DFT results

1. N$_{4}$Ta$_{3}$Ti (space group P$\bar{6}$m2): r2SCAN E$_{f}$ -1.4 eV atom⁻¹
2. pyrite-type RhTe$_{2}$, (100) surface: r²SCAN+rVV10 surface energy γ 0.7 J/m²
3. AuCa$_{16}$O$_{48}$Ti$_{15}$ (space group P1): r²SCANh (remark: the magnetic order is undecided) magnetization M 0.0 μ_B/atom
4. F$_{20}$Ga$_{9}$H$_{10}$O$_{10}$Tl (space group P$\bar{1}$), gap: G0W0, wavelength: 589, thickness: 500: an independent-particle absorption spectrum (r²SCAN, shifted to G0W0's gap) calculated optical absorption edge minus bandgap 0.13 eV, 589 nm refractive index 1.53, optical anisotropy Δn (589 nm) 0.043
5. Fe$_{2}$Mg$_{2}$Ti$_{3}$ (space group I4/mmm), (001) surface: r2SCAN WF 3.4 eV
6. La$_{2}$O$_{2}$Te (space group P$\bar{3}$m1): r2SCAN magnetization M 0.0 μ_B/atom
7. BeCO$_{3}$ (space group P3$_{1}$21), (01$\bar{1}$2) surface: r²SCAN+rVV10 surface energy γ 0.8 J/m²
8. HgI$_{2}$Si (space group Pmma), (301) surface: r²SCAN+rVV10 (remark: perhaps lowered by a distortion) surface energy γ 0.1 J/m²
9. Ca$_{2}$KLiMn$_{2}$O$_{24}$P$_{6}$V$_{4}$ (space group P1): r²SCAN+U V/N 12 Å³ per atom
10. InMgRh (space group F$\bar{4}$3m): PBEsol theoretical density 6.69 g/cc, formation energy ΔE$_{cp}$ relative to the most competing phases 150 meV/atom, Fermi-level density of states 0.41 per eV per atom
11. MgHfN2 (space group R-3m): PBEsol theoretical density 8.62 g/cc
12. Cu$_{16}$MnO$_{24}$Sr$_{7}$ (space group P1): r²SCAN+U V/N 13 Å³ per atom